Computed values

| formula | symmetry | system | functional | remark | specific surface energy [J/m2] | expt. |
|---|---|---|---|---|---|---|
| chalcopyrite CuInSe$_2$(110) | - | 10.2 Å film | PET-MAD-S 1.6 (machine-learned potential) | - | 0.41 | - |
| wurtzite AlSb(11$\bar{2}$0) | No. 186 | 8.7 Å film | MACE-MPA-0 (machine-learned potential) | - | 0.47 | - |
| Mo2CoS4 | C2/m | (100) surface, 11.3 Å film | DFT (PBE) | - | 2.27 | - |
| BaCo2As2 | I4/mmm | (101) surface, 11.1 Å film | WC | doubtful: it includes the strain energy of another functional's geometry | 1.17 | - |
| MnP-type PtSi(100) | - | 5.6 Å film | DFT (PBE) | doubtful: it includes the strain energy of another functional's geometry | 1.46 | - |
| rhombohedral NaCrSe$_2$(11$\bar{2}$0) | No. 166 | 7.6 Å film | DFT (PBE) | - | 0.61 | - |
| B1 LaSb(001) | - | 19.4 Å film | MACE-MPA-0 (machine-learned potential) | - | 0.47 | - |
| L10 NiFe(110) | - | 7.0 Å film | MEAM (force field) | - | 2.09 | - |
| cubic AuPdZn$_2$(110) | No. 225 | 4.4 Å film | DFT (r2SCAN) | - | 1.09 | - |
| bcc Nb(311) | - | 4.0 Å film | EAM (force field) | - | 2.08 | Nb (Im-3m): mean surface energy = 2.1 J/m² (high temperature, near melting point) |
| orthorhombic YCrO$_3$(100) | No. 62 | 11.2 Å film | DFT-LDA | not the ground state; doubtful: it includes the strain energy of another functional's geometry | 1.82 | - |
| orthorhombic NiSi(010) | No. 59 | 4.9 Å film | DFT (r2SCAN) | - | 1.80 | - |